DFT results

crystal, method, remark, "Eth (thermochemical, 0 K) [eV]"
gas-phase dissociative electron attachment e⁻ + AlBr3(NHMe2) → AlBr3⁻ + HNMe2, PBE0-D3(BJ)//ωB97X-D3(BJ), not checked against measurements, 0.20
gas-phase dissociative ionization e⁻ + ZrCl4(OMe2) → ZrCl4 + Me2O⁺ + 2 e⁻, ωB97M-V//ωB97X-D3(BJ), not checked against measurements, 10.50